PBEsol+DMFT predicts that FeCo2PdN [P4/mmm] (+1.12% shear strain between [110] and [001]) has a theoretical bandgap of 0.00 eV.
PET-MAD-S 1.6 (machine-learned potential) predicts that PdAs2 [C2/c, No. 15] has a formation energy from the elements of -0.31 eV per atom.
PET-MAD-S 1.6 (machine-learned potential) gives Li8SF6 [R-3, No. 148] a GH of 22.82 GPa, a Young's modulus E in the Hill approximation of 59.22 GPa, an elastic stiffness constant C11 of 96.84 GPa, an elastic stiffness constant C12 of 41.49 GPa, an elastic stiffness constant C13 of 25.86 GPa and an elastic stiffness constant C33 of 69.14 GPa.
DFT (r2SCAN) gives In3GaPSb3 [Pm] a formation energy from the elements of -0.22 eV per atom.
HISS gives GaNb2C MAX phase [P6_3/mmc, No. 194] (-0.75% isotropic strain within the (0001) plane) an average DOS within approximately ±0.2 eV of the Fermi level of 0.312 states/eV per atom, an energy relative to the unstrained structure of 1.639 meV per atom and an average in-plane stress (tensile positive) of -2.736 GPa.
MACE-MPA-0+D3(BJ) (machine-learned potential) predicts that InSc2Y3N6 [C2/m, No. 12] (+3.6% uniaxial strain parallel to [010]) has an energy relative to the unstrained structure of 14.38 meV per atom and an axial stress under uniaxial loading (tensile positive) of 8.982 GPa.
GAM gives AlCuPd2 [I4/mmm, No. 139] a softest optical mode frequency at q = 0 (negative if unstable) of 141.1 1/cm.
DFT (r2SCAN) predicts that ZnPt2Sc [I4/mmm, No. 139] (-2.25% uniaxial strain parallel to [100]) has a softest optical mode frequency at q = 0 (negative if unstable) of 101.5 1/cm.